Computed values

According to HISS, an interstitial O2 in amorphous InGaZnO_x (In:Ga:Zn = 1:2:1) (mean of void-adjacent sites) (remark: a learned potential made the glass; not checked against measurements, and a related check on crystals missed) has an effective two-electron correlation energy (U_eff) of 0.30 eV. According to DD-PBE0, amorphous indium zinc oxide (1:1 In:Zn) with one O replaced by N (O site, first coordination shell in the undefected structure: 2 Zn (1.87, 1.95 Å) + 1 In (2.03 Å)) (remark: a learned potential made the glass; not checked against measurements, and a related check on crystals missed; a single hole may be bound too weakly; one site in one model) has an effective two-electron correlation energy (U_eff) of 0.31 eV. According to HISS, an N vacancy near the interface of a Si3N4 layer on the polar faces of Al0.25Ga0.75N (depth 4.0 Å in a-Si3N4 from interface 2 with the N face (000-1) of Al0.25Ga0.75N, site with 3 Si neighbours) (remark: one site in one model; the same calculation in HSE06 missed its lab check) has a disproportionation energy U_eff for 2 D^q → D^(q+1) + D^(q−1), q = +1 of 2.35 eV. According to HSE06 (relaxed in HSE06), the N_O defect in a-In-Ga-Zn-O with a cation ratio of In:Ga:Zn = 1:4:1 (O site, d(O–Ga) = 1.82, 2.03, 2.18 Å and d(O–In) = 2.34 Å in the defect-free cell) (remark: a learned potential made the glass; not checked against measurements, and a related check on crystals missed; one site in one model) has an effective two-electron correlation energy (U_eff) of -0.08 eV.